{"formula": "tetragonal W2NbTa3", "sg": "P4/mmm, tetragonal", "xc": "r2SCAN", "plasma frequency [eV]": 6.79, "Fermi-surface rms average of v_F [×10⁵ m/s]": 5.64, "ρλ [×10⁻¹⁶ Ω m²]": 6.52, "lowest plasma frequency ω_p [eV]": 5.02, "max. plasma freq. [eV]": 7.52, "resistivity × MFP along the best axis [×10⁻¹⁶ Ω m²]": 5.25}